| compound | space group | system | theory | result |
|---|---|---|---|---|
| gamma-TiAl | P4/mmm | - | DFT (LDA) | density of states within about 0.2 eV of the Fermi energy 0.896 states/eV per atom; ⟨vF⟩ 3.717 10⁵ m/s |
| Ti2Zn2InGa | P-6m2, No. 187 | - | DFT-r2SCAN | density of states within about 0.2 eV of the Fermi energy 0.302 states/eV per atom; unscreened plasma energy averaged over polarisation directions 1.708 eV; ab-plane unscreened plasma frequency 1.611 eV; intraband plasma frequency ωp (E ∥ c) 1.887 eV; orientation-averaged ρλ product 57.14 10⁻¹⁶ Ω m²; (ρλ)_ab 61.17 10⁻¹⁶ Ω m² |
| IrPt2Zn | P4/mmm, No. 123 | - | rMS-RPBEl | density of states within about 0.2 eV of the Fermi energy 0.750 states/eV per atom; ⟨vF⟩ 4.540 10⁵ m/s |
| SnGeSi | P-3m1, No. 164 | (0001)-plane biaxial strain: +3% | DFT-HSE06 | density of states within about 0.2 eV of the Fermi energy 0.025 states/eV per atom |
| InAu5Al | P4/mmm, No. 123 | - | r²SCAN+SOC | density of states within about 0.2 eV of the Fermi energy 0.281 states/eV per atom |
| Ta4W3 | P6/mmm, No. 191 | - | DFT-PBEsol | density of states within about 0.2 eV of the Fermi energy 0.810 states/eV per atom; GH 83.29 GPa; isotropic Young's modulus in the Voigt–Reuss–Hill (VRH) scheme 224.4 GPa; single-crystal elastic constant C11 389.8 GPa; single-crystal elastic constant C12 177.5 GPa; single-crystal elastic constant C13 170.5 GPa |
| Ta2Li | P2_1/m, No. 11 | - | DFT (LDA) | density of states within about 0.2 eV of the Fermi energy 1.015 states/eV per atom |
| Ti4AuInN2 | P-6m2, No. 187 | - | DFT-PBEsol | density of states within about 0.2 eV of the Fermi energy 0.551 states/eV per atom; GH 89.62 GPa; isotropic Young's modulus in the Voigt–Reuss–Hill (VRH) scheme 228.7 GPa; single-crystal elastic constant C11 284.9 GPa; single-crystal elastic constant C12 97.50 GPa; single-crystal elastic constant C13 116.9 GPa |
| MoIr3 | P63/mmc | -0.75% biaxial strain in the (0001) plane | DFT-PBEsol | density of states within about 0.2 eV of the Fermi energy 0.570 states/eV per atom; energy difference ΔE with respect to the unstrained lattice 3.799 meV/atom; average in-plane stress (tensile positive) -5.886 GPa |
| PtRh4Ti5 | P4/mmm, No. 123 | - | DFT-HSE06 | density of states within about 0.2 eV of the Fermi energy 0.827 states/eV per atom |
| VSnS2Se2 | Pm | at 6 GPa | DFT (LDA) | density of states within about 0.2 eV of the Fermi energy 0.543 states/eV per atom; DOS spin polarization near EF 42.60 %; highest spin magnetic moment among all atomic sites 0.715 Bohr magnetons |
| Y3B2 | R-3m, No. 166 | keeping the Y3C2 lattice | LDA (VWN) | density of states within about 0.2 eV of the Fermi energy 1.164 states/eV per atom |